{"formula": "monoclinic TaW3Mo2", "sg": "Cm", "xc": "WC", "density of states within about 0.2 eV of the Fermi level [states/eV per atom]": 0.420}